First-principles data

r2SCAN (VASP) run on cubic gallium monophosphide (space group F4̄3m), substitutional Ca on the Ga sublattice at an anti-phase boundary on (110), after in-plane rigid-body translation from the ideal structure, charge state -1, relative to the same site in the bulk (remark: not checked against measurements; the reference site may not be converged) finished: site energy ΔE with a coordination shell of 3 P and 1 Ga, 0.9 Å from the central plane of the planar defect = 0.374 eV, relative energy of the site adjacent to 4 phosphorus atoms at a distance of 2.9 Å from the middle of the fault = -0.354 eV, relative energy of the site adjacent to 4 phosphorus atoms at a distance of 4.9 Å from the middle of the fault = 0.026 eV, relative energy of the site adjacent to 4 phosphorus atoms at a distance of 6.8 Å from the middle of the fault = -0.199 eV
r2SCAN (VASP) run on cubic gallium monoarsenide (space group F4̄3m), antimony replacing arsenic at the intrinsic stacking fault on the (111) plane, q = 0, with respect to the same defect in the bulk (remark: not checked against measurements) finished: E_site (hexagonal stacking, 0.4 Å from the fault midplane toward the anion face) = -0.027 eV, site energy at 2.9 Å from the fault center toward the cation face (hexagonal stacking) = -0.019 eV, E_site (cubic stacking, 3.7 Å from the fault midplane toward the anion face) = -0.007 eV, E_site (cubic stacking, 10.2 Å from the fault midplane toward the anion face) = 0.000 eV
HSE06 on r2SCAN geometries (VASP) run on hexagonal elemental silicon (space group P6₃/mmc), Te substituting for Si at the I3-type (T2) stacking fault on the (0001) plane, q = 0, with respect to the same defect in the bulk (remark: not checked against measurements) finished: segregation energy in a hexagonally stacked layer 1.2 Å from the fault centre = 0.090 eV, site energy at 2.0 Å from the fault center (cubic stacking) = -0.022 eV
HSE06 on r2SCAN geometries (VASP) run on hexagonal carborundum (space group P6₃mc), Na_i at the (0001) double Shockley stacking fault (2SSF) of type (6,2), 4H, Zhdanov symbol read toward the Si-face, q = +1, referenced to its lowest-energy site in bulk on the low-energy side of the polar stacking fault (remark: not checked against measurements; uncertain by about 0.01 eV from the potential step across the fault) finished: defect site energy at a distance of 2.2 Å from the central plane of the fault in the anion-face direction (coordination: 4 C) = 1.449 eV, defect site energy at a distance of 4.7 Å from the central plane of the fault in the anion-face direction (coordination: 4 C) = 1.398 eV
HSE06 on r2SCAN geometries (VASP) run on Ge (space group P63/mmc), As on Ge's site at the I3 (T2) stacking fault on (0001), charge +1, relative to its site in the bulk (remark: not checked against measurements) finished: segregation energy in a hexagonally stacked layer 1.2 Å from the fault centre = -0.004 eV, site energy at 2.1 Å from the fault center (cubic stacking) = 0.012 eV